Calculated properties

Mg4CdSe5 (magnesium cadmium selenide) (P3m1, no. 156) was studied in r2SCAN+rVV10, where its mn* parallel to the (001) plane equals 0.20 m₀ and its electron effective mass me* along the c direction equals 2.0 m₀.

Within DFT-r2SCAN, intermetallic CaIn4 (Imma, no. 74) is found to have an average atomic basin volume of calcium from Bader analysis of 15.1 Å3 and an average atomic basin volume of indium from Bader analysis of 28.8 Å3.

intermetallic Sc4Pt2AgZn (R-3m, no. 166) was studied in DFT-r2SCAN, where its shear modulus G equals 42.7 GPa, its modulus of elasticity equals 114 GPa, its ν equals 0.34, its D_calc equals 8.44 g/cm3, its bulk modulus of elasticity equals 118 GPa and its universal anisotropy equals 0.39.

intermetallic Co2NiAl3 (P4/mmm, no. 123) was studied in DFT-r2SCAN, where its unscreened free-carrier plasma energy ħω_p equals 4.58 eV, its lowest plasmon frequency equals 19.05 eV, its fraction of incident sunlight absorbed by an opaque specimen equals 45 %, its T_vis of a 10 nm film equals 35 % and its mean interband ε″ (800–2500 nm) equals 23.

Nb12IrAu3 (Pmmm) was studied in DFT-r2SCAN, where its NN Nb–Nb separation equals 2.52 Å, its minimum Nb–Ir interatomic distance equals 2.86 Å and its minimum Nb–Au interatomic distance equals 2.91 Å.

Within DFT-r2SCAN, Ca2MnIr3 (R-3m) is found to have a N_3d(EF) of Ca in states/(eV·Ca atom) of 0.16, a N_3d(EF) of Mn in states/(eV·Mn atom) of 0.56 and a N_5d(EF) of Ir in states/(eV·Ir atom) of 1.04.

KCm(NH2)4 (C2/c, no. 15) was studied in r2SCAN shifted to the HSE06 gap, where its threshold energy for direct absorption of 1 per micrometer equals 3.95 eV, its computed absorption edge offset above Eg equals 0.18 eV, its threshold energy for direct absorption of 10 per micrometer equals 5.20 eV, its direct optical absorption coefficient α at λ = 589 nm equals 0.00 per μm and its ideal solar cell efficiency η (thickness L = 0.5 μm, direct absorption) equals 0.1 %.

Within r2SCAN+U, BaFeP2O8 (C2/m, no. 12) is found to have an intraband plasma frequency of 1.02 eV, an rms electron group velocity at EF of 1.50 ×10⁵ m/s, a ρ0λ product of 74.9 ×10⁻¹⁶ Ω m², a ħω_p,min of 0.36 eV, a largest principal plasma frequency of 1.24 eV and a figure of merit ρλ along the optimal transport axis of 52.6 ×10⁻¹⁶ Ω m².

Within DFT-r2SCAN, intermetallic MnPd4Au2 (P1, no. 1) is found to have a Fermi-level density of states g(EF) in the presence of SOC of 0.37 per eV per atom.

Within DFT-r2SCAN, Ga8As7P (F-43m) is found to have a Ga 4s PDOS per atom integrated over occupied states of 1.1, a normalized first moment of the occupied Ga 4s projected density of states about the VBM of -7.03 eV, a Ga 4p PDOS per atom integrated over occupied states of 1.8, an As 4s PDOS per atom integrated over occupied states of 1.4, a normalized first moment of the occupied As 4s projected density of states about the VBM of -11.01 eV and an As 4p PDOS per atom integrated over occupied states of 3.6.

Within r2SCAN+rVV10, Ba6Pd2TlBr3 (barium palladium thallium bromide) (C2/m, no. 12) is found to have a minimum Ba–Pd interatomic distance of 3.16 Å, a minimum Ba–Tl interatomic distance of 3.35 Å and a minimum Ba–Br interatomic distance of 3.37 Å.

Within DFT-r2SCAN, Sr2MgAu4Ge3 (strontium magnesium gold germanide) (P-4m2, no. 115) is found to have an imaginary part of the interband dielectric function at 0.5 eV of 65, an imaginary part of the interband dielectric function at 0.75 eV of 34, an imaginary part of the interband dielectric function at 1 eV of 19, an imaginary part of the interband dielectric function at 1.25 eV of 16, an imaginary part of the interband dielectric function at 1.5 eV of 14 and an imaginary part of the interband dielectric function at 2 eV of 15.